Compound; Space group; System; Method; Remark; Result
InY₂Ag; #123; -; r2SCAN meta-GGA; -; ΔEf -0.5 eV/atom
KRb₂InCl₆; #148; using the Cs₂KInCl₆ cell parameters; DFT (PBEsol); -; static k value 7
PdZnSb₂; #164; -; DFT (PBEsol); -; "second-order elastic constant C13 55.01 GPa; second-order elastic constant C33 157.6 GPa; second-order elastic constant C44 30.38 GPa; unscreened plasma energy averaged over polarisation directions 5.776 eV; Drude ħω_p (ab-plane component) 6.054 eV; bare c-axis plasma frequency ωp,c 5.175 eV"
CsRbAuSb; #11; -; DFT (PBEsol); doubtful; static k value 13
TaCuAl; #107; -; DFT-LDA; -; atomic volume 14 Å3/atom
ordered MgSn₀.₅Ge₀.₅O₃; #12; -; SCAN+rVV10; doubtful; mh* (harmonic average over directions) 1.969 m_e
CsAuCl₆; #148; -; HSE06 hybrid DFT; -; computed band gap Eg 2.3 eV
Sr₃AlO; #221; -; DFT (PBEsol); -; electronic DOS in a window of about ±0.4 eV centered on the Fermi energy 0.704 states/eV per atom
W₂IrAg; #47; -; DFT (PBEsol); -; bulk modulus B0 284 GPa
Mg2ZnCdSe4; Cm; +3% biaxial strain in the (010) plane; GLLB-SC; -; computed minimum direct band gap 2.630 eV
Sr₂NiCuAs₂; #187; using the Sr₂NiCuP₂ cell parameters; HISS; -; electronic DOS in a window of about ±0.2 eV centered on the Fermi energy 0.165 states/eV per atom
BeCd₂O₃; #44; under biaxial strain of -2.4% in the (001) plane, other dimensions fixed; HSE06 hybrid DFT; -; lowest zone-center optical phonon frequency (negative if imaginary) 62.61 cm-1
NaIn₂GaCl₄; #10; -; DFT (PBEsol); -; electron effective mass 0.29 m_e
ZnSiSbAs; #24; -; HSE06 hybrid DFT; doubtful: it includes the strain energy of another functional's geometry; ΔH_mix relative to ZnSiAs₂ (I4̄2d) and ZnSiSb₂ (I4̄2d) 33.96 meV atom⁻¹
Sc₃Pd₂Ru; #123; -; DFT (PBEsol); -; ΔEf -0.8 eV/atom
Ru2Pt; P63/mmc; -; DFT (PBEsol); -; resistivity ρ at 300 K 12 μΩ-cm